Formula & Symmetry & System & Functional & Result \\
\hline
InSn & P3m1 & 2 + 2 superlattice & GGA-PBE & density of states within about 0.4 eV of the Fermi energy 0.506 states/eV per atom \\
PtNi$_4$GeSi$_2$ & Pmm2 & SL with (m, n) = (2, 2) & GGA-PBE & formation energy per atom -0.30 eV per atom \\